Computed values

GeSnO3 in I4/m, at 0.5 GPa by GGA-PBEsol => electron effective mass m* 1.08 mₑ
WCrO6 in Pm by LDA+U => electron effective mass m* 1.12 mₑ
BaSrZn2O2S2 in Amm2, orthorhombic by r2SCAN+rVV10 => electron effective mass m* 0.43 mₑ
ScInN2 in P3m1 by optB88-vdW => electron effective mass m* 0.20 mₑ
Mg4SnSiO8 in F-43m by GGA-PBE => electron effective mass m* 0.33 mₑ
PbHgS2 in R3m, rhombohedral by GGA-PBE => electron effective mass m* 0.20 mₑ
GeSc2SeTe3 in Imm2, orthorhombic by GGA-PBE (remark: doubtful: the gap is so narrow that the bands may be inverted) => electron effective mass m* 0.38 mₑ
GaAlP2 in P3m1, trigonal, -0.75% strain applied along the [11-20] axis by PBE+D3 => electron effective mass m* 0.36 mₑ
GaAlO3 in Cm by GGA-PBE => electron effective mass m* 0.31 mₑ
GaB2As3 in Imm2, +1% biaxial strain in the (001) plane, other dimensions held by PW91 => electron effective mass m* 0.28 mₑ
HZO in Pc, monoclinic, (001) plane strained biaxially by +0.8% by GGA-PBEsol => electron effective mass m* 2.10 mₑ
selenium in P3_121, trigonal, (0001) plane strained biaxially by +1.5% by r2SCAN+rVV10 => electron effective mass m* 0.23 mₑ
lanthanum gallate in Imma, orthorhombic by GGA-PBE => electron effective mass m* 0.41 mₑ
yttrium oxide in R-3c, rhombohedral, (0001) plane strained biaxially by -0.75% by GLLB-SC => electron effective mass m* 0.49 mₑ
Ag2GaAlO4 in P-3m1, trigonal by GGA-PBEsol => electron effective mass m* 0.40 mₑ
strontium carbide-II, under uniaxial strain of -3% in the [001] direction, other dimensions fixed by optB88-vdW => electron effective mass m* 0.48 mₑ
In6GaAlN8 in P3m1, trigonal by PBE+D4 => electron effective mass m* 0.05 mₑ
Pb2SbCl in P3m1, trigonal by WC => electron effective mass m* 0.34 mₑ
Ba3SrTa2O9 in P-3m1, trigonal, (11-20) plane strained biaxially by +2% by r2SCAN+rVV10 => electron effective mass m* 0.66 mₑ
SnSi3O8 in P-4, tetragonal by mBJ => electron effective mass m* 1.37 mₑ
BaCaTi2O6 in P4/mmm, +1% uniaxial strain along [110] by r²SCAN => electron effective mass m* 0.63 mₑ
Mg2CdZnO4 in P4/mmm, tetragonal by PW91 (remark: doubtful: the gap is so narrow that the bands may be inverted) => electron effective mass m* 0.21 mₑ
NaMnAs in P4/nmm, tetragonal, (110) plane strained biaxially by -1.2% by TASK => electron effective mass m* 1.63 mₑ
PtAs2 in C2/c by DFT-LDA => electron effective mass m* 0.11 mₑ
Zn5Hg2SeTe6 in Imm2, orthorhombic by GGA-PBE (remark: doubtful: the gap is so narrow that the bands may be inverted) => electron effective mass m* 0.04 mₑ
Sr2TiSnO6 in Amm2 by LDA+U (remark: doubtful) => electron effective mass m* 0.68 mₑ
Cs2Ca2Cl3Br3 in Pmm2, orthorhombic by optB88-vdW => electron effective mass m* 0.36 mₑ
Zn2SnSiO6 in R3, rhombohedral by GGA-PBEsol => electron effective mass m* 0.25 mₑ
Sn2Ge2SeTe3 in Cm, monoclinic, -1% strain applied along the [001] axis by GGA-PBEsol (remark: doubtful: the gap is so narrow that the bands may be inverted) => electron effective mass m* 0.32 mₑ
K2TaNbO6 in R3m, +3% biaxial strain in the (0001) plane by RPBE => electron effective mass m* 1.54 mₑ
BaPbSn2O6 in P4/mmm, tetragonal by r²SCAN => electron effective mass m* 0.25 mₑ
niobium pentoxide in Cmmm, orthorhombic, -1% strain applied along the [001] axis by r²SCAN (remark: doubtful) => electron effective mass m* 0.41 mₑ; vs expt.: Nb2O5 (α): electron mass = 4 m_e (oxygen-deficient, n-type, Seebeck effect)